Computed values

When a substrate-free ZrO2 film 6 cation layers thick, cut parallel to the (001) plane of the tetragonal P42/nmc crystal (2 O removed from each face of the 26 Å² slab cell with 2 F added for each one, indexed using cell edges of 3.6, 3.6 and 5.2 Å) is calculated with PBEsol on r2SCAN+rVV10 geometries (remark: not checked against measurements), the E(parent bulk) − E(monoclinic P21/c bulk) is 78.7 meV per cation.

When a free-standing (110) film of 2 cation layers cut from tetragonal (P42/nmc) HfO2 (indexed on a 3.6 × 3.6 × 5.2 Å cell, in-plane lattice relaxed, with areas as cut, bare, held to its symmetry) is calculated with r2SCAN+rVV10 (remark: not checked against measurements), the E(parent bulk) − E(monoclinic P21/c bulk) is 127.8 meV per cation.

When a substrate-free Hf0.5Zr0.5O2 film 6 cation layers thick, cut parallel to the (110) plane of the tetragonal P42/nmc crystal (indices based on a 3.6 × 3.6 × 5.2 Å unit cell, alternating Hf/Zr layers, 1 substitution(s) of 2 F for one O per 26 Å² on each side) is calculated with LDA on r2SCAN+rVV10 geometries (remark: not checked against measurements), the E(parent bulk) − E(monoclinic P21/c bulk) is 84.7 meV per cation.